Simulation summary

- α-cristobalite SiO₂(101) with a single-silanol density of 4.9 nm⁻², band of the Si-O stretch of O bonded to Ga and Si (mixed with the Ga-O stretch of O bonded to Ga and Si; one mode per cell) at the reacting site after the step Ga-O-H* + HfCl4 → Ga-O-HfCl3* + HCl (earlier: GaMe3 binds at O-H and loses Me as CH4, then H2O replaces the grafted group's Me with OH, releasing CH4 (twice)), 1.6 nm² cell: r2SCAN+rVV10 (remark: such values missed their lab check in r2SCAN+rVV10; the product may have lower forms) harmonic frequency 1087 1/cm, harmonic band position after H → D exchange 1084 1/cm
- hydroxylated α-Al2O3(0001), with 15.3 bridging OH per nm², band of the skeletal bend at CH bonded to two C and Ru (mixed with the antisymmetric Ru-C stretch of CH bonded to two C and Ru; 2 modes per cell) at the reacting site after the step O-H* + RuCp2 → O-Ru(C5H5)* + CpH, 1.4 nm² cell: GGA-PBEsol (remark: such values missed their lab check in r2SCAN+rVV10; the product may have lower forms) mean harmonic wavenumber weighted by IR intensity 563 1/cm
- gallium(III) nitride, Si–F complex (Si_Ga–Fᵢ), charge 0, Cs symmetry, local vibrational mode: the 5th highest of 10 found about its light atoms, mostly of atoms other than the defect's Si and F: r²SCAN (remark: further local modes may be missing; may lie within the host's longitudinal optical band) harmonic vibrational frequency 761 1/cm, wavenumber ν̃ in the harmonic approximation (Si-30 replacing Si-28 on the defect's Si site) 759 1/cm
- adsorbate-free Mo(110), band of the C-H stretch of CH2 bonded to two Mo and N (the lower in wavenumber of 2 such; one mode per cell) at the reacting site after the step NMe2* → MeN=CH2* + H* (earlier: NMe2 is adsorbed alone), 1.1 nm² cell: GGA-PBEsol (remark: such values missed their lab check in r2SCAN+rVV10; the product may have lower forms) harmonic frequency 2238 1/cm